DFT results

Task: estimate the r²SCAN result for AgPdF4 [No. 12] (remark: may be too low, without LO-TO splitting).
Answer: maximum phonon frequency 545 cm⁻¹

Task: estimate the r²SCAN result for LaZnSn [No. 194].
Answer: maximum phonon frequency 188 cm⁻¹, centroid of the phonon DOS 116 cm⁻¹, T_D derived from the average phonon frequency 223 K, maximum phonon gap 18 cm⁻¹, ZPVE 21.6 meV per atom and constant-volume specific heat capacity at 298 K 0.225 J/(g K)

Q: What does r²SCAN+rVV10 give for HfGeS3 [No. 62]?
A: The maximum phonon frequency is 346 cm⁻¹, the highest Γ-point LO phonon wavenumber is 346 cm⁻¹, the centroid of the phonon DOS is 201 cm⁻¹, the T_D derived from the average phonon frequency is 386 K, the maximum phonon gap is 28 cm⁻¹ and the ZPVE is 37.4 meV per atom.

Task: estimate the r²SCAN result for Y4N2SeS2 [No. 12].
Answer: maximum phonon frequency 696 cm⁻¹, highest Γ-point LO phonon wavenumber 696 cm⁻¹, centroid of the phonon DOS 244 cm⁻¹, T_D derived from the average phonon frequency 468 K, maximum phonon gap 53 cm⁻¹ and ZPVE 45.3 meV per atom

Q: What does r²SCAN give for ordered CaSe0.25S0.75 [No. 13]?
A: The maximum phonon frequency is 334 cm⁻¹, the highest Γ-point LO phonon wavenumber is 334 cm⁻¹, the centroid of the phonon DOS is 188 cm⁻¹, the T_D derived from the average phonon frequency is 360 K, the maximum phonon gap is 0 cm⁻¹ and the ZPVE is 34.9 meV per atom.

Task: estimate the r²SCAN result for LaIrO4 [No. 14] (remark: has imaginary modes; may be too low, without LO-TO splitting).
Answer: maximum phonon frequency 692 cm⁻¹

Task: estimate the r²SCAN+U result for Na3Li3Cr2F12 [Ia-3d].
Answer: maximum phonon frequency 650 cm⁻¹, highest Γ-point LO phonon wavenumber 650 cm⁻¹, centroid of the phonon DOS 307 cm⁻¹, T_D derived from the average phonon frequency 589 K, maximum phonon gap 39 cm⁻¹ and ZPVE 57.1 meV per atom

Q: What does r²SCAN+U give for MgFeF5 [P21/c]?
A: The maximum phonon frequency is 705 cm⁻¹, the highest Γ-point LO phonon wavenumber is 705 cm⁻¹, the centroid of the phonon DOS is 299 cm⁻¹, the T_D derived from the average phonon frequency is 574 K, the maximum phonon gap is 0 cm⁻¹ and the ZPVE is 55.7 meV per atom.

Q: What does r²SCAN+rVV10 give for RbCu3Se2 [No. 164]?
A: The maximum phonon frequency is 346 cm⁻¹, the highest Γ-point LO phonon wavenumber is 345 cm⁻¹, the centroid of the phonon DOS is 131 cm⁻¹, the T_D derived from the average phonon frequency is 250 K, the maximum phonon gap is 43 cm⁻¹ and the ZPVE is 24.3 meV per atom.

Q: What does r²SCAN+U give for Ba4FeTaO8 [No. 65]?
A: The maximum phonon frequency is 771 cm⁻¹, the centroid of the phonon DOS is 267 cm⁻¹, the T_D derived from the average phonon frequency is 511 K, the maximum phonon gap is 61 cm⁻¹, the ZPVE is 49.6 meV per atom and the constant-volume specific heat capacity at 298 K is 0.324 J/(g K).

Q: What does r²SCAN give for inverse spinel Zn2SnO4 [No. 74]?
A: The maximum phonon frequency is 667 cm⁻¹, the highest Γ-point LO phonon wavenumber is 667 cm⁻¹, the centroid of the phonon DOS is 337 cm⁻¹, the T_D derived from the average phonon frequency is 646 K, the maximum phonon gap is 0 cm⁻¹ and the ZPVE is 62.6 meV per atom.

Q: What does r²SCAN give for Eu(OH)I [No. 12]?
A: The maximum phonon frequency is 3748 cm⁻¹, the highest Γ-point LO phonon wavenumber is 3748 cm⁻¹, the centroid of the phonon DOS is 518 cm⁻¹, the T_D derived from the average phonon frequency is 994 K, the maximum phonon gap is 3076 cm⁻¹ and the ZPVE is 96.3 meV per atom.

Task: estimate the r²SCAN+rVV10 result for Ba2Bi2O2Te3 [No. 12].
Answer: maximum phonon frequency 531 cm⁻¹, highest Γ-point LO phonon wavenumber 531 cm⁻¹, centroid of the phonon DOS 142 cm⁻¹, T_D derived from the average phonon frequency 273 K, maximum phonon gap 145 cm⁻¹ and ZPVE 26.5 meV per atom

Task: estimate the r²SCAN result for Y2VO4(PO4) [No. 119].
Answer: maximum phonon frequency 1104 cm⁻¹, highest Γ-point LO phonon wavenumber 1104 cm⁻¹, centroid of the phonon DOS 436 cm⁻¹, T_D derived from the average phonon frequency 836 K, maximum phonon gap 198 cm⁻¹ and ZPVE 81.1 meV per atom

Q: What does r²SCAN+rVV10 give for SrLa2Se4 [No. 122]?
A: The maximum phonon frequency is 210 cm⁻¹, the highest Γ-point LO phonon wavenumber is 210 cm⁻¹, the centroid of the phonon DOS is 122 cm⁻¹, the T_D derived from the average phonon frequency is 233 K, the maximum phonon gap is 0 cm⁻¹ and the ZPVE is 22.6 meV per atom.

Q: What does r²SCAN give for β-HfMo2O8?
A: The maximum phonon frequency is 1030 cm⁻¹, the centroid of the phonon DOS is 403 cm⁻¹, the T_D derived from the average phonon frequency is 774 K, the maximum phonon gap is 47 cm⁻¹, the ZPVE is 75.0 meV per atom and the constant-volume specific heat capacity at 298 K is 0.398 J/(g K).

Q: What does r²SCAN give for CaNi4B [No. 191]?
A: The maximum phonon frequency is 642 cm⁻¹, the centroid of the phonon DOS is 246 cm⁻¹, the T_D derived from the average phonon frequency is 472 K, the maximum phonon gap is 153 cm⁻¹, the ZPVE is 45.7 meV per atom and the constant-volume specific heat capacity at 298 K is 0.456 J/(g K).

Task: estimate the r²SCAN result for NdBi2O4Br [P4/mmm].
Answer: maximum phonon frequency 554 cm⁻¹, centroid of the phonon DOS 244 cm⁻¹, T_D derived from the average phonon frequency 469 K, maximum phonon gap 0 cm⁻¹, ZPVE 45.4 meV per atom and constant-volume specific heat capacity at 298 K 0.244 J/(g K)

Task: estimate the r²SCAN result for Li2O2 [No. 12].
Answer: maximum phonon frequency 879 cm⁻¹, centroid of the phonon DOS 413 cm⁻¹, T_D derived from the average phonon frequency 793 K, maximum phonon gap 142 cm⁻¹, ZPVE 76.9 meV per atom and constant-volume specific heat capacity at 298 K 1.56 J/(g K)

Q: What does r²SCAN give for La2Cu2O2TeS [No. 99]?
A: The maximum phonon frequency is 536 cm⁻¹, the highest Γ-point LO phonon wavenumber is 536 cm⁻¹, the centroid of the phonon DOS is 188 cm⁻¹, the T_D derived from the average phonon frequency is 360 K, the maximum phonon gap is 21 cm⁻¹ and the ZPVE is 34.9 meV per atom.

Task: estimate the r²SCAN result for Gd3MnGaS7 [P63].
Answer: maximum phonon frequency 392 cm⁻¹, highest Γ-point LO phonon wavenumber 392 cm⁻¹, centroid of the phonon DOS 192 cm⁻¹, T_D derived from the average phonon frequency 368 K, maximum phonon gap 50 cm⁻¹ and ZPVE 35.7 meV per atom

Q: What does r²SCAN give for Mg2AlTaN4 [No. 31]?
A: The maximum phonon frequency is 876 cm⁻¹, the highest Γ-point LO phonon wavenumber is 876 cm⁻¹, the centroid of the phonon DOS is 441 cm⁻¹, the T_D derived from the average phonon frequency is 847 K, the maximum phonon gap is 22 cm⁻¹ and the ZPVE is 82.1 meV per atom.

Task: estimate the r²SCAN result for Ba7Al(BO3)6 [R-3] (remark: may be too low, without LO-TO splitting).
Answer: maximum phonon frequency 1246 cm⁻¹

Task: estimate the r²SCAN result for AgAuF6 [No. 148].
Answer: maximum phonon frequency 590 cm⁻¹, highest Γ-point LO phonon wavenumber 590 cm⁻¹, centroid of the phonon DOS 239 cm⁻¹, T_D derived from the average phonon frequency 459 K, maximum phonon gap 167 cm⁻¹ and ZPVE 44.5 meV per atom

Task: estimate the r²SCAN result for Ag2Mg2F7 [Fd-3m] (remark: has imaginary modes; may be too low, without LO-TO splitting).
Answer: maximum phonon frequency 537 cm⁻¹

Q: What does r²SCAN give for CaCo2Ga3 [No. 63]?
A: The maximum phonon frequency is 300 cm⁻¹, the centroid of the phonon DOS is 170 cm⁻¹, the T_D derived from the average phonon frequency is 326 K, the maximum phonon gap is 0 cm⁻¹, the ZPVE is 31.6 meV per atom and the constant-volume specific heat capacity at 298 K is 0.383 J/(g K).

Task: estimate the r²SCAN+rVV10 result for orthorhombic SiP2 [No. 55].
Answer: maximum phonon frequency 540 cm⁻¹, centroid of the phonon DOS 315 cm⁻¹, T_D derived from the average phonon frequency 604 K, maximum phonon gap 38 cm⁻¹, ZPVE 58.6 meV per atom and constant-volume specific heat capacity at 298 K 0.672 J/(g K)

Task: estimate the r²SCAN+rVV10 result for Mn(C4H4N2)2(SeCN)2 [C2/m].
Answer: maximum phonon frequency 3194 cm⁻¹, centroid of the phonon DOS 961 cm⁻¹, T_D derived from the average phonon frequency 1843 K, maximum phonon gap 1075 cm⁻¹, ZPVE 178.7 meV per atom and constant-volume specific heat capacity at 298 K 0.725 J/(g K)

Q: What does r²SCAN give for NdTa7O19 [P-6c2]?
A: The maximum phonon frequency is 991 cm⁻¹, the centroid of the phonon DOS is 377 cm⁻¹, the T_D derived from the average phonon frequency is 722 K, the maximum phonon gap is 44 cm⁻¹, the ZPVE is 70.0 meV per atom and the constant-volume specific heat capacity at 298 K is 0.293 J/(g K).

Task: estimate the r²SCAN result for Cu2InGaS4 [No. 82].
Answer: maximum phonon frequency 365 cm⁻¹, highest Γ-point LO phonon wavenumber 365 cm⁻¹, centroid of the phonon DOS 203 cm⁻¹, T_D derived from the average phonon frequency 389 K, maximum phonon gap 66 cm⁻¹ and ZPVE 37.7 meV per atom

Task: estimate the r²SCAN result for HfP2S6 [P42/m].
Answer: maximum phonon frequency 634 cm⁻¹, centroid of the phonon DOS 270 cm⁻¹, T_D derived from the average phonon frequency 518 K, maximum phonon gap 73 cm⁻¹, ZPVE 50.2 meV per atom and constant-volume specific heat capacity at 298 K 0.436 J/(g K)

Q: What does r²SCAN give for Ta2S3 [No. 182] (remark: may be too low, without LO-TO splitting)?
A: The maximum phonon frequency is 420 cm⁻¹.